Lu<sub>2</sub>Ni<sub>2</sub>Al in #71 / DFT (r2SCAN) (remark: not checked against measurements) / Fermi surface area summed over both spins: 22.6 Å⁻² / mean Fermi velocity: 5.23 ×10⁵ m/s / density of states at the Fermi level: 0.516 states/(eV atom)
Sc3OsC4 in Immm / RPBE (remark: not checked against measurements; the lattice has imaginary phonons at 295 K in one or more functionals) / Fermi surface area summed over both spins: 17.2 Å⁻² / mean Fermi velocity: 4.38 ×10⁵ m/s / density of states at the Fermi level: 0.308 states/(eV atom)